DFT results

Ru2Al3 (I4/mmm, no. 139), random substitution of aluminum by ruthenium, orientational average without atomic motion, starting from ferromagnetic order, defects on 10% of aluminum positions or 6.0 out of 100 sites in the crystal by LDA + Kubo-Greenwood on PBEsol geometries (remark: over 15% unsure, as the sampled cells differ) => spin-resolved residual resistivity for spin aligned with the starting magnetization 360 uOhm cm, spin-down residual resistivity (spin antiparallel to the initial moments) 360 uOhm cm
RuAl (Pm-3m), antisite disorder, long-range order parameter 0.51, where 1 is ordered and 0 random, begun with parallel moments, atoms at rest, averaged over directions by LDA + Kubo-Greenwood on PBEsol geometries (remark: not checked against measurements; relaxed without spin) => spin-resolved residual resistivity for spin aligned with the starting magnetization 450 uOhm cm, spin-down residual resistivity (spin antiparallel to the initial moments) 450 uOhm cm